| formula | space group | system | method | remark | result |
|---|---|---|---|---|---|
| Ca6GaN5 | P63/mcm | (10-12) facet, Ca-terminated, with N, Ca and CaN beneath, from the bulk band edges | HSE06 hybrid DFT | - | electron affinity 1.61 eV |
| O7Sn2Sr3 | I4/mmm | (100) facet, O7Sn2Sr3-terminated, with O7Sn2Sr3 beneath, from the bulk band edges | HSE06 hybrid DFT | - | electron affinity 1.72 eV |
| Bi3Co | P21/c | (001) facet, Bi-terminated, with Bi and CoBi beneath | r2SCAN+rVV10 | - | direction-averaged surface stress (tensile positive) 0.5 N/m |
| ordered Hf0.5Zr0.5O2 | Pc | Sc-Sr pair (Sc_Hf–Sr_Hf), alloy in an ordered configuration | HSE06 hybrid DFT | shallow levels aren't counted | lowest stable net charge -3 e |
| Ba6Hf5S16 | I4/mmm | - | r2SCAN+rVV10 | - | E_hull 17 meV/atom; atomization energy per atom 5.73 eV per atom; crystallographic density D_x 5.42 g/cm^3; heat of formation with spin-orbit effects included -2.171 eV per atom |
| PdSe3Si | C2/m | (100) facet, Se-terminated, with Se and Pd beneath | r2SCAN+rVV10 | - | direction-averaged surface stress (tensile positive) 0.0 N/m |
| Mn0.5Zr0.5Pt3 | Pm-3m | random alloy | r2SCAN meta-GGA | - | average volume per atom 15.7 Å³ per atom |
| BaCu2O4Sr | Amm2 | (110) facet, BaCu2O4Sr-terminated, with BaCu2O4Sr beneath | r2SCAN meta-GGA | - | μ_loc (topmost Cu atoms) 0.15 Bohr magnetons |
| C2CaO6Sr | Pmc21 | N incorporated on the O sublattice, 4c site (0.21, 0.49, 0.04), most favorable growth conditions for this defect | r2SCAN with HSE06 band edges | further charges may be stable | formation energy (charge 0, Fermi level at VBM) 2.53 eV; formation energy (charge -1, Fermi level at VBM) 5.42 eV |
| BaO8P2Zn2 | P21/c | Li incorporated on the Zn sublattice, site multiplicity 4, Wyckoff letter e, coordinates 0.43 0.07 0.71 | r2SCAN with HSE06 band edges | further charges may be stable | E(0/1-) - E_VBM 1.98 eV; E_CBM - E(0/1-) 4.13 eV |
| Al3O2Y9 | P-3m1 | (10-10) facet, terminated by a half-occupied layer of Y, with YAlO, 2 Y and YAl beneath | r2SCAN meta-GGA | - | vacuum work function 3.25 eV |
| CrBr2 | C2/m | (001) surface, ending in Br over Cr | r2SCAN+U+rVV10 | - | μ_loc (topmost Cr atoms) 3.57 Bohr magnetons |